* Rh5W3 (Cmmm): r2SCAN plasma energy ħω_p 4.53 eV, root mean square (RMS) electron velocity on the Fermi surface 3.80 ×10⁵ m/s, λ × ρ0 10.0 ×10⁻¹⁶ Ω m², plasma frequency along the direction where it is lowest 4.35 eV, Drude plasma energy (maximum over directions) 4.82 eV, ρλ product along the best axis 9.23 ×10⁻¹⁶ Ω m²
* IrPd2V (Amm2): r2SCAN plasma energy ħω_p 3.03 eV, root mean square (RMS) electron velocity on the Fermi surface 2.58 ×10⁵ m/s, λ × ρ0 15.9 ×10⁻¹⁶ Ω m², plasma frequency along the direction where it is lowest 2.12 eV, Drude plasma energy (maximum over directions) 3.45 eV, ρλ product along the best axis 12.3 ×10⁻¹⁶ Ω m²
* NiRh3 (Pmmm): r2SCAN plasma energy ħω_p 6.65 eV, root mean square (RMS) electron velocity on the Fermi surface 3.94 ×10⁵ m/s, λ × ρ0 4.98 ×10⁻¹⁶ Ω m², plasma frequency along the direction where it is lowest 6.09 eV, Drude plasma energy (maximum over directions) 7.32 eV, ρλ product along the best axis 4.33 ×10⁻¹⁶ Ω m²
* BaGa3Sn (I4mm): r2SCAN plasma energy ħω_p 4.78 eV, root mean square (RMS) electron velocity on the Fermi surface 9.72 ×10⁵ m/s, λ × ρ0 23.0 ×10⁻¹⁶ Ω m², plasma frequency along the direction where it is lowest 1.92 eV, Drude plasma energy (maximum over directions) 5.70 eV, ρλ product along the best axis 16.7 ×10⁻¹⁶ Ω m²
* Ca2ZnIn3 (Cm): r2SCAN plasma energy ħω_p 3.67 eV, root mean square (RMS) electron velocity on the Fermi surface 6.24 ×10⁵ m/s, λ × ρ0 24.2 ×10⁻¹⁶ Ω m², plasma frequency along the direction where it is lowest 3.46 eV, Drude plasma energy (maximum over directions) 3.92 eV, ρλ product along the best axis 22.7 ×10⁻¹⁶ Ω m²
* AgCd2F9K3 (P-3m1): r2SCAN plasma energy ħω_p 0.91 eV, root mean square (RMS) electron velocity on the Fermi surface 1.80 ×10⁵ m/s, λ × ρ0 110 ×10⁻¹⁶ Ω m², plasma frequency along the direction where it is lowest 0.44 eV, Drude plasma energy (maximum over directions) 1.07 eV, ρλ product along the best axis 80.5 ×10⁻¹⁶ Ω m²
* AsHf2Ni (P21/m): r2SCAN plasma energy ħω_p 3.07 eV, root mean square (RMS) electron velocity on the Fermi surface 3.40 ×10⁵ m/s, λ × ρ0 19.7 ×10⁻¹⁶ Ω m², plasma frequency along the direction where it is lowest 1.99 eV, Drude plasma energy (maximum over directions) 4.32 eV, ρλ product along the best axis 10.8 ×10⁻¹⁶ Ω m²
* ordered CaPtAs0.5P0.5 (Pmc21): r2SCAN plasma energy ħω_p 0.71 eV, root mean square (RMS) electron velocity on the Fermi surface 2.30 ×10⁵ m/s, λ × ρ0 233 ×10⁻¹⁶ Ω m², plasma frequency along the direction where it is lowest 0.69 eV, Drude plasma energy (maximum over directions) 0.74 eV, ρλ product along the best axis 216 ×10⁻¹⁶ Ω m²
* Fe2Pd8Au (Immm): r2SCAN plasma energy ħω_p 3.92 eV, root mean square (RMS) electron velocity on the Fermi surface 4.42 ×10⁵ m/s, λ × ρ0 17.0 ×10⁻¹⁶ Ω m², plasma frequency along the direction where it is lowest 3.71 eV, Drude plasma energy (maximum over directions) 4.28 eV, ρλ product along the best axis 14.4 ×10⁻¹⁶ Ω m²
* PRhSr2 (R3m): r2SCAN+rVV10 plasma energy ħω_p 3.55 eV, root mean square (RMS) electron velocity on the Fermi surface 4.54 ×10⁵ m/s, λ × ρ0 20.8 ×10⁻¹⁶ Ω m², plasma frequency along the direction where it is lowest 0.58 eV, Drude plasma energy (maximum over directions) 4.33 eV, ρλ product along the best axis 14.1 ×10⁻¹⁶ Ω m²
* ordered Hf2BiAs0.5P0.5 (P-3m1): r2SCAN plasma energy ħω_p 2.35 eV, root mean square (RMS) electron velocity on the Fermi surface 4.08 ×10⁵ m/s, λ × ρ0 42.1 ×10⁻¹⁶ Ω m², plasma frequency along the direction where it is lowest 2.04 eV, Drude plasma energy (maximum over directions) 2.49 eV, ρλ product along the best axis 36.9 ×10⁻¹⁶ Ω m²
* Au4La3Ni2 (C2/m): r2SCAN plasma energy ħω_p 3.69 eV, root mean square (RMS) electron velocity on the Fermi surface 4.08 ×10⁵ m/s, λ × ρ0 15.9 ×10⁻¹⁶ Ω m², plasma frequency along the direction where it is lowest 3.41 eV, Drude plasma energy (maximum over directions) 4.01 eV, ρλ product along the best axis 13.8 ×10⁻¹⁶ Ω m²